Crystal, Symmetry, Case, Functional, Remark, Result
Cs2VI3F, Immm, -, HSE06 hybrid DFT, without LO-TO splitting, top optical phonon 235 cm-1
Pb3Ge2SeTe4, #160, -, HSE06 hybrid DFT, -, calculated band gap 0.7 eV
Si4C3Ge, #25, -, r2SCAN meta-GGA, -, lattice constant a 3.122 Å; lattice constant b 6.749 Å; lattice constant c 4.674 Å; density 3.726 g/cm³; mean distance to the nearest neighbour 1.959 Å; shortest distance from Ge to its first shell of neighbours 2.299 Å
Sn2O3, P21/c, -, r²SCAN+D3(BJ), -, volume 14 Å³/atom
Li2CaSe2, #164, -, DFT (PBEsol), -, bulk modulus 43 GPa
Sn4MgS5, #166, -, HISS, -, volume 23 Å³/atom
VSe2, #160, -, r²SCAN+D3(BJ)-ATM, -, net moment 0.3 μB/atom
TiSiO4, F-43m, -, v2-sregTM, doubtful, hole mass (harmonic mean over directions) 1.633 m_e
WVSiGe3, #8, -, DFT (PBEsol), -, longitudinal speed of sound in a polycrystal 6.255 km/s; transverse speed of sound in a polycrystal 3.892 km/s; elastic Debye temperature 527.8 K
Ca4Pd4ZnHg, C2/m, -, HSE06 hybrid DFT, -, energy of formation -0.8 eV/atom
CsAgS, #129, -, DFT (PBEsol), -, volume 27 Å³/atom
Mg2ScIn, #123, -, PET-OMAD-S (machine-learned potential), -, volume 22 Å³/atom
ScTi, #187, 1:1 superlattice, SevenNet-l3i5 (machine-learned potential), -, volume 21 Å³/atom
VBiO5, #15, -, r2SCAN meta-GGA, -, volume 16 Å³/atom
SrSnTeO6, P312, -, r2SCAN meta-GGA, -, hole mass (harmonic mean over directions) 4.292 m_e
NiPtO3, R-3, -, r2SCAN meta-GGA, -, volume 10 Å³/atom
PbMgS2, #12, -, HSE06 hybrid DFT, -, calculated band gap 1.3 eV
SrBiS2Cl, C2/m, -, HSE06 hybrid DFT, -, lowest optical phonon at the zone centre (negative if imaginary) 20.04 cm⁻¹
EuZnSi, #194, -, r2SCAN meta-GGA, -, density of states within about 0.2 eV of the Fermi level 1.290 states/eV per atom; spin polarisation near the Fermi level 95.79 %; largest spin moment on one atom 6.857 μB
CsAuCdTe2, #67, -, HSE06 hybrid DFT, -, lowest optical phonon at the zone centre (negative if imaginary) 24.53 cm⁻¹
Rh5Cd, #123, -, HSE06 hybrid DFT, -, bulk modulus 227 GPa
Ba2PdAuP2, #187, -, r2SCAN meta-GGA, "doubtful: the average over energy may be far from the value at the Fermi level itself, and can even change the other way", density of states within about 0.2 eV of the Fermi level 0.192 states/eV per atom
MgLaYAl, #216, -, MS1, -, density of states within about 0.2 eV of the Fermi level 0.580 states/eV per atom; mean Fermi velocity 3.214 10⁵ m/s
YFe2GeSi, I4mm, +1.5% biaxial strain in the (001) plane, mBEEF, doubtful: it relaxed to a cell whose proportions differ from the given one's by over 8%, "density of states within about 0.2 eV of the Fermi level 0.308 states/eV per atom; spin polarisation near the Fermi level 4.11 %; largest spin moment on one atom 2.615 μB; energy relative to the unstrained cell 4.166 meV/atom; mean in-plane stress, positive in tension 3.104 GPa"